Calculated properties

* CH₂FCH₂ → C₂H₄ + F (gas phase), parent molecule: 2-fluoroethyl radical: ωB97M-V//ωB97X-D3(BJ) (remark: not checked against measurements) 0 K bond dissociation energy 2.02 eV